| formula | case | method | remark | result |
|---|---|---|---|---|
| CH2CCHC adsorbed on Ir(111) precovered with 3.9 O per nm² | 1.03 nm² cell | RPBE//rev-vdW-DF2 | the same calculation in rev-vdW-DF2 missed its lab check on clean surfaces | energy of formation from CH4(g) and H2(g) 5.67 eV; change in E_ads with respect to the pristine surface (positive = less strongly bound) 0.62 eV |
| single N-for-O substitution in an amorphous oxide with cation composition In:Ga:Zn = 2:1:1 | at an O site with original In–O bond lengths of 2.02, 2.06 and 2.12 Å, EF at the CBM, referenced to ½N2 and ½O2 | HISS | a learned potential made the glass; not checked against measurements, and a related check on crystals missed; a single hole may be bound too weakly; one site in one model | E_form, charge state 0 4.86 eV |
| CH2C(O)CHC(CH2)O adsorbate on Mo(111) | - | RPBE//rev-vdW-DF2 | the same calculation in rev-vdW-DF2 missed its lab check | E_form (ref. CH4(g), H2O(g), H2(g)) 5.08 eV |
| CHNH on Si-terminated TaSi2(10-12) | - | RPBE//rev-vdW-DF2 | the same calculation in rev-vdW-DF2 missed its lab check | E_form (ref. CH4(g), NH3(g), H2(g)) 1.72 eV |
| COH adsorbed on Al-terminated θ-CuAl2(001) | - | rev-vdW-DF2 | this method missed its lab check | E_form (ref. CH4(g), H2O(g), H2(g)) 2.04 eV |
| SiH3SiH2 on Co/Si-terminated CoSi(100) | - | RPBE//rev-vdW-DF2 | the same calculation in rev-vdW-DF2 missed its lab check | energy of formation from SiH4(g) and H2(g) -1.50 eV |
| N on O's site in amorphous InGaZnO4 (cooled at 270 K/ps) | at an O site originally bonded to Ga at 1.82 Å, In at 2.13 Å, In at 2.18 Å, Fermi level at the conduction band minimum, against ½N2 and ½O2 | HSE06 (relaxed in HSE06) | a learned potential made the glass; not checked against measurements, and a related check on crystals missed; one site in one model | E_form, charge state +1 5.51 eV; E_form, charge state 0 4.51 eV; E_form, charge state -1 4.03 eV |
| interstitial O in non-crystalline In-Zn oxide of metal ratio In:Zn = 1:1 | site relaxing to a peroxide at q = 0, d(O–Zn) = 2.12 Å and d(O–In) = 2.19 Å on the first O, d(O–In) = 2.25, 2.34, 2.55 Å on the second, EF = E_CBM, μ_O = ½E(O2) | HISS | a learned potential made the glass; not checked against measurements, and a related check on crystals missed; one site in one model; includes a lasting rearrangement of the glass | E_form, charge state -2 -1.01 eV |
| CHCN on N/Ti-terminated TiN(100) | - | RPBE//rev-vdW-DF2 | the same calculation in rev-vdW-DF2 missed its lab check | E_form (ref. CH4(g), NH3(g), H2(g)) 4.30 eV |
| interstitial O2 molecule in a-InZnO with In:Zn = 1:3 | at a site beside a void where it rests at charge 0 as a triplet O2 molecule, with O bonded to Zn at 2.36 Å, and O bonded to Zn at 2.31 Å, Fermi level at the conduction band minimum, against O2 gas | HISS | a learned potential made the glass; not checked against measurements, and a related check on crystals missed; without dispersion; one site in one model | E_form, charge state -1 0.71 eV; E_form, charge state -2 -0.31 eV |
| single Cl-for-O substitution in an amorphous oxide with cation composition In:Ga:Zn = 2:3:1 | O site with bonds to Ga (1.84, 1.85 Å) and In (2.16 Å) before defect formation, εF at the CBM, μ = ½E(Cl2) and ½E(O2) | DD-PBE0 | a learned potential made the glass; not checked against measurements; one site in one model | E_form, charge state +1 2.72 eV |
| MoO(NH3) adsorbed on Mo/N-terminated β-Mo2N(001) | - | r²SCAN+rVV10//rev-vdW-DF2 | the same calculation in rev-vdW-DF2 missed its lab check | reaction energy to form it from solid molybdenum and gaseous NH3, H2O and H2 -1.12 eV |
| CHCC adsorbate on Ru(0001) | - | optB88-vdW//rev-vdW-DF2 | the same calculation in rev-vdW-DF2 missed its lab check | energy of formation from CH4(g) and H2(g) 3.72 eV |
| interstitial H near the monoclinic HfO2(001)/amorphous SiO2 interface | 1.5 Å into the amorphous SiO2 from interface 1, bonded to 1 O at charge +1, bonded to 1 Hf + 1 Si at charge -1, Fermi level at the VBM of monoclinic HfO2, against H2 molecules | HISS | one site in one model; not checked against measurements | E_form(q = +1) -4.11 eV; E_form(q = -1) 5.21 eV |
| fluorine incorporated in place of oxygen in an amorphous Ga-Zn-O network (Ga-to-Zn ratio of 1 to 5) | n-type limit (EF at the CBM), chemical potentials set by ½F2 and ½O2, original first shell of the O site: Ga at 1.80 Å, Zn at 1.89 and 1.98 Å | HSE | a learned potential made the glass; not checked against measurements; one site in one model; the ion has left its site, so it's more like an interstitial near a neutral vacancy | E_form, charge state -1 0.98 eV |
| SiH3 on the CO-modified CoSi2(111) slab (silicon termination, initial CO surface density 3.6 per nm²) | slab cell with a surface area of 1.12 nm² | rev-vdW-DF2 | this method missed its lab check on clean surfaces | energy of formation from SiH4(g) and H2(g) -0.58 eV; change in E_ads with respect to the pristine surface (positive = less strongly bound) 0.30 eV |